DFT results

## amorphous In-Ga-Zn oxide (In:Ga:Zn = 3:2:1), O atom (neighbours Zn at 2.00 Å (which has 3 O), Zn at 2.10 Å (4 O), In at 2.10 Å (4 O), In at 2.35 Å (5 O); 2.47 Å from the defect) at an O vacancy holding two H (charge 0; as two H on metals; the missing O was bonded to 1 In, 1 Ga and 1 Zn; nearest metals Ga at 1.8 Å, Zn at 1.9 Å, In at 2.2 Å, Ga at 3.2 Å and Ga at 3.5 Å)
r2SCAN ΔSCF results
remark: not checked against measurements; a learned potential made the glass
O 1s XPS binding energy shift vs. the mean over O atoms in the defect-free film: 0.12 eV

## Al₂O₃/Si(001), O atom (bonded to 3 Al at 1.73 to 2.03 Å; 3.3 Å from the defect's centre; 2.5 Å into the amorphous Al2O3 from the interface) at a Si dangling bond (backed by two Si and one O) (charge -1; 0.6 Å into the Si from the interface) in a stack
HSE06 ΔSCF results
remark: atoms' shifts narrowly missed their lab check; one small model of the interface
O 1s BE shift (reference: mean peak position inside the amorphous Al₂O₃, defect absent): -1.54 eV

## amorphous In-Ga-Zn oxide (In:Ga:Zn = 1:3:6), O atom (neighbours Ga at 1.87 Å (which has 4 O), Ga at 1.88 Å (4 O), Zn at 2.00 Å (4 O); 3.69 Å from the defect) at interstitial H (charge -1; as H on metal; nearest metals Zn at 1.7 Å, Ga at 1.9 Å, Ga at 2.8 Å, In at 2.8 Å and Zn at 2.9 Å)
HSE06 ΔSCF on r2SCAN geometries results
remark: not checked against measurements; a learned potential made the glass; usually not the lowest form at this charge; without the cell's charged background, about 0.2 eV higher per unit of positive charge
O 1s XPS binding energy shift vs. the mean over O atoms in the defect-free film: -0.16 eV

## MgO, B–Li defect pair (B_Mg–Li_Mg), charge 0, atom: O with 1 B at 1.40 Å, 4 Mg at 2.17 to 2.47 Å and 1 Li at 2.23 Å, 1.4 Å from the defect
HSE06 ΔSCF on r2SCAN geometries results
remark: such values missed their lab check
O 1s core-level shift relative to the perfect crystal: 1.68 eV

## amorphous oxide of In and Ga in the atomic ratio 2:1, O atom (neighbours In at 2.03 Å (which has 5 O), Ga at 2.08 Å (5 O), In at 2.26 Å (6 O), In at 2.33 Å (6 O); 2.65 Å from the defect) at an O vacancy holding one H (charge -1; as H on metal; the missing O was bonded to 2 In and 1 Ga; nearest metals Ga at 1.8 Å, In at 2.0 Å, In at 2.4 Å, In at 3.4 Å and In at 3.5 Å)
HSE06 ΔSCF on r2SCAN geometries results
remark: not checked against measurements; a learned potential made the glass; it may ionize in a larger cell; metals trap two of the electrons, and in HSE06 such forms are almost never as stable as charge +1; includes a lasting rearrangement of the glass; without the cell's charged background, about 0.2 eV higher per unit of positive charge
O 1s XPS binding energy shift vs. the mean over O atoms in the defect-free film: -0.22 eV

## amorphous oxide of In and Ga in the atomic ratio 1:5, O atom (neighbours Ga at 1.84 Å (which has 4 O), In at 2.13 Å (5 O), In at 2.18 Å (6 O); 2.51 Å from the defect) at an O vacancy (charge 0; the missing O was bonded to 1 In and 2 Ga; nearest metals Ga at 1.5 Å, Ga at 1.7 Å, In at 2.2 Å, Ga at 3.5 Å and Ga at 3.6 Å)
LAK ΔSCF on r2SCAN geometries results
remark: not checked against measurements; a learned potential made the glass
O 1s XPS binding energy shift vs. the mean over O atoms in the defect-free film: -0.06 eV

## beta-Ga2O3 [C2/m], Al on Ga's site next to Sn on Ga's site, charge +1, on the Ga site with 6 O at 1.94 to 2.07 Å, atom: O with 2 Ga at 1.90 to 2.07 Å, 1 Al at 2.05 Å and 1 Sn at 2.11 Å, 2.1 Å from the defect
HSE06 ΔSCF on r2SCAN geometries results
remark: such values missed their lab check
O 1s binding energy shift with respect to the corresponding site in the pristine bulk: 0.75 eV
O 1s BE shift referenced to the mean over O sites in the pristine host: 0.85 eV

## clean hexagonal 4H-SiC(112̄0), O atom (bonded to C, and to Si of the surface) of intact adsorbed acetylacetone (enol), surface coverage 0.93 nm⁻²
r2SCAN ΔSCF on r2SCAN+rVV10 geometries results
remark: not checked against measurements; at best metastable, as a reacted form is lower
O 1s binding energy shift relative to O bonded to C in gas-phase acetylacetone: -0.71 eV
initial-state part of the O 1s shift (relative to O bonded to C in gaseous Hacac): 0.85 eV
screening contribution to the O 1s CLS vs. O bonded to C in gas-phase acacH: -1.56 eV

## amorphous oxide of Ga and Zn in the atomic ratio 1:5, O atom (of a hydroxyl; neighbours Zn at 1.95 Å (which has 4 O), Zn at 2.00 Å (4 O); H at 0.983 Å; 0.98 Å from the defect) at interstitial H (charge +1; as a hydroxyl; nearest metals Zn at 2.4 Å, Zn at 2.6 Å, Zn at 3.1 Å, Ga at 3.1 Å and Zn at 3.1 Å)
r2SCAN ΔSCF results
remark: a learned potential made the glass; without the cell's charged background, about 0.2 eV higher per unit of positive charge
O 1s XPS binding energy shift vs. the mean over O atoms in the defect-free film: 1.34 eV

## amorphous oxide of In and Zn in the atomic ratio 5:1, O atom (neighbours Zn at 1.97 Å (which has 4 O), In at 2.07 Å (6 O), In at 2.14 Å (5 O); 2.97 Å from the defect) at interstitial H (charge -1; as H on metal; nearest metals In at 1.8 Å, In at 1.9 Å, In at 3.0 Å, In at 3.5 Å and Zn at 3.6 Å)
HSE06 ΔSCF on r2SCAN geometries results
remark: not checked against measurements; a learned potential made the glass; usually not the lowest form at this charge; without the cell's charged background, about 0.2 eV higher per unit of positive charge
O 1s XPS binding energy shift vs. the mean over O atoms in the defect-free film: -0.14 eV

## Si₄O₅N₂/Si(001), O atom (bonded to 2 Si at 1.59 to 1.66 Å with an angle of 149°; 2.7 Å from the defect's centre; 0.7 Å into the amorphous Si4O5N2 from the interface) at a regular Si-Si bond with added F (charge -1; 1.0 Å into the Si from the interface) in a stack
r2SCAN ΔSCF on HSE06 geometries results
remark: atoms' shifts narrowly missed their lab check; one small model of the interface; atoms move off their sites; a bond of the stack has broken
XPS binding-energy shift of O 1s from the same atom's defect-free value: -0.93 eV

## nitrogen-containing SiO₂ on the ±(0001) surfaces of 4H-SiC, O atom (bonded to 3 Si at 1.75 to 1.76 Å; 4.2 Å from the defect's centre; 3.1 Å into the amorphous SiO2 from the interface at the Si face (0001) of 4H-SiC) at an O vacancy (charge +2; 5.4 Å into the amorphous SiO2 from the interface at the C face (000-1) of 4H-SiC) in a stack
r2SCAN ΔSCF on HSE06 geometries results
remark: atoms' shifts narrowly missed their lab check; one small model of the interface; not converged with the cell's size
XPS binding-energy shift of O 1s from the same atom's defect-free value: 2.65 eV

## amorphous oxide of In and Ga in the atomic ratio 3:1, O atom (neighbours Ga at 2.04 Å (which has 5 O), In at 2.15 Å (6 O), In at 2.18 Å (6 O), In at 2.22 Å (6 O)), pristine structure from quench run 5
r2SCAN ΔSCF results
remark: not checked against measurements; a learned potential made the glass
O 1s XPS binding energy shift vs. the mean over O atoms in the defect-free film: 0.23 eV

## SiO2 on Si(001), O atom (bonded to 2 Si at 1.62 to 1.65 Å with an angle of 137°; 2.3 Å from the defect's centre; 1.9 Å into the amorphous SiO2 from the interface) at a Si dangling bond (backed by three O) with added Br (charge 0; 2.9 Å into the amorphous SiO2 from the interface) in a stack
HSE06 ΔSCF results
remark: atoms' shifts narrowly missed their lab check; one small model of the interface
O 1s BE shift (reference: mean peak position inside the amorphous SiO₂, defect absent): -0.36 eV

## HfO₂/Si(001), O atom (bonded to 2 Hf at 1.94 to 1.96 Å with an angle of 136°; 2.5 Å from the defect's centre; 7.0 Å into the amorphous HfO2 from the other interface) at an O vacancy (charge +2; 6.6 Å into the amorphous HfO2 from the interface) in a stack
PBEsol ΔSCF on HSE06 geometries results
remark: atoms' shifts narrowly missed their lab check; one small model of the interface
XPS binding-energy shift of O 1s from the same atom's defect-free value: 0.20 eV
O 1s binding-energy shift excluding final-state screening, vs. the same atom with no defect: 0.23 eV
ΔE_B^final(O 1s), screening term only, vs. the same atom without the defect: -0.03 eV

## amorphous oxide of Ga and Zn in the atomic ratio 2:1, O atom (of those within 4 Å) whose 1s level changes most at an O vacancy holding one H (charge -1; with two electrons trapped on metals)
r2SCAN ΔSCF results
remark: not checked against measurements; a learned potential made the glass; without the cell's charged background, about 0.2 eV higher per unit of positive charge; some sites may ionize in a larger cell; some sites include a lasting rearrangement of the glass
site-averaged O 1s CLS (26 sites, site BE minus mean O BE in the defect-free film): -0.45 eV
O 1s BE shift vs. the defect-free film's O mean (lowest of 26 sites): -1.25 eV
XPS binding-energy shift of O 1s from the oxygen average in the defect-free film (highest value among 26 sites): 0.58 eV
O 1s XPS binding energy shift from the oxygen average of the defect-free film, mean of the 11 sites coordinated to 2 Ga and 1 Zn: -0.52 eV
O 1s XPS binding energy shift from the oxygen average of the defect-free film, mean of the 3 sites coordinated to 2 Ga and 2 Zn: -0.33 eV
ΔE_B(O 1s) relative to the O average in the defect-free film (mean of the 7 sites coordinated to 3 Ga): -0.06 eV

## α-cristobalite SiO₂ (101) with silanol number α_OH = 4.9 nm⁻² (single silanols), O atom (in C5H15N2O3Sn; bonded to 2 O) of the adsorbed product of the step O-SnMe(NMe2)2* + O3 → O-Sn(NMe2)2(OOOMe)* (earlier: SnMe(NMe2)3 binds at O-H and loses NMe2 as HNMe2), surface coverage 0.61 nm⁻²
PBEsol ΔSCF on r2SCAN+rVV10 geometries results
remark: not checked against measurements; the product may have lower forms; less sure, as electrons probably drifted into a level that the hole pulls down
ΔE_B(O 1s) vs. gaseous O₃ (O bonded to 2 O): -6.58 eV

## GeO₂/Ge(001), O atom (bonded to 2 Ge at 1.74 to 1.76 Å with an angle of 135°; 2.2 Å from the defect's centre; 0.2 Å into the amorphous GeO2 from the interface) at an O vacancy (charge 0; 0.9 Å into the Ge from the interface) in a stack
HSE06 ΔSCF results
remark: atoms' shifts narrowly missed their lab check; one small model of the interface
O 1s BE shift (reference: mean peak position inside the amorphous GeO₂, defect absent): -0.74 eV

## amorphous In-Zn oxide (In:Zn = 1:3), O atom (neighbours Zn at 1.91 Å (which has 4 O), Zn at 1.93 Å (4 O), Zn at 1.93 Å (4 O), Zn at 2.46 Å (5 O); 3.02 Å from the defect) at interstitial H (charge -1; as H on metal; nearest metals Zn at 1.6 Å, Zn at 1.7 Å, Zn at 2.8 Å, Zn at 3.1 Å and Zn at 3.2 Å)
LAK ΔSCF on r2SCAN geometries results
remark: not checked against measurements; a learned potential made the glass; usually not the lowest form at this charge; includes a lasting rearrangement of the glass; without the cell's charged background, about 0.2 eV higher per unit of positive charge
O 1s XPS binding energy shift vs. the mean over O atoms in the defect-free film: -0.29 eV

## amorphous oxide of In and Zn in the atomic ratio 2:1, O atom (neighbours In at 2.07 Å (which has 5 O), In at 2.08 Å (6 O), In at 2.14 Å (6 O), Zn at 2.20 Å (5 O)), pristine structure from quench run 8
LAK ΔSCF on r2SCAN geometries results
remark: not checked against measurements; a learned potential made the glass
O 1s XPS binding energy shift vs. the mean over O atoms in the defect-free film: -0.59 eV

## amorphous indium gallium zinc oxide with an atomic ratio of In:Ga:Zn = 1:1:2, hydroxyl's O at interstitial H (charge +1)
LAK ΔSCF on r2SCAN geometries results
remark: a learned potential made the glass; without the cell's charged background, about 0.2 eV higher per unit of positive charge; some sites include a lasting rearrangement of the glass
mean O 1s core-level binding-energy shift over the 3 sites bonded to 1 In, 1 Ga and 1 Zn (relative to the O mean in the defect-free film): 2.01 eV
O 1s XPS binding energy shift from the oxygen average of the defect-free film, mean of the 9 sites coordinated to 1 In and 2 Zn: 1.63 eV
ΔE_B(O 1s) relative to the O average in the defect-free film (mean of the 3 sites coordinated to 3 Zn): 1.57 eV

## all-amorphous ZrO₂-on-Al₂O₃ stack, O atom (bonded to 3 Zr at 2.04 to 2.30 Å; 1.7 Å from the defect's centre; 5.6 Å into the amorphous ZrO2 from the interface) at an O vacancy (charge +2; 5.6 Å into the amorphous ZrO2 from the interface) in a stack
PBEsol ΔSCF on HSE06 geometries results
remark: atoms' shifts narrowly missed their lab check; one small model of the interface; includes a wider rearrangement of the stack
XPS binding-energy shift of O 1s from the same atom's defect-free value: -0.25 eV
O 1s binding-energy shift excluding final-state screening, vs. the same atom with no defect: -0.05 eV
ΔE_B^final(O 1s), screening term only, vs. the same atom without the defect: -0.20 eV

## hydroxylated monoclinic HfO2(-111), with 2.3 terminal OH and 2.3 bridging OH per nm², O atom (bonded to C, and to Hf of the surface) of intact adsorbed COS, coverage 0.76 per nm²
HSE06 ΔSCF on r2SCAN+rVV10 geometries results
remark: not checked against measurements; at best metastable, as a reacted form is lower
O 1s binding energy minus that of O bonded to C in gaseous COS: -3.40 eV

## ZrO₂/SiO₂ on a (001)-oriented silicon substrate, O atom (bonded to 2 Si at 1.61 to 1.64 Å with an angle of 140°; 3.5 Å from the defect's centre; 0.8 Å into the amorphous SiO2 from the Si/SiO2 interface at the channel's lower face) at a Si dangling bond (backed by three Si) (charge 0; spin moment 1 μB; 0.7 Å into the Si from the Si/SiO2 interface at the channel's lower face) in a stack
HSE06 ΔSCF results
remark: atoms' shifts narrowly missed their lab check; one small model of the interface; the mean of any spin-split line
XPS binding-energy shift of O 1s from the same atom's defect-free value: -0.04 eV